DFT results

VIr5 in Cmmm, (100) surface, 5.7 Å film / r2SCAN+SOC (remark: doubtful: it includes the strain energy of another functional's geometry) / surface energy: 3.39 J/m2
TiMo3Te8 in Cm, neutral Mo antisite on the Te site (site 1 of 4), supercell size: 24 atoms / LDA / density of states within about 0.4 eV of the Fermi level: 0.358 states/eV per atom
W3Cr2N5 in P-6m2, neutral N monovacancy (next to 6 W), 40 atoms per supercell, pure elements as reference / r²SCAN / defect formation energy: 0.06 eV
SrCaZnS3 in Cmcm / B3PW91 / computed band gap: 3.86 eV